DFT results

Crystal & Space group & Theory & Result \\
\hline
Mg$_4$SSe$_2$Te & Pmm2, No. 25 & WC & bulk elastic modulus 46 GPa \\
Pb$_5$SSe$_3$Te & R3m, No. 160 & PET-OMAD-S (machine-learned potential) & E$_f$ -0.50 eV/atom \\